Crystal; Symmetry; Functional; Mean bond length at the Na site for 4-fold coordination [angstrom]
Na2Pb2S3; C2/m; hybrid DFT (HSE06); 2.768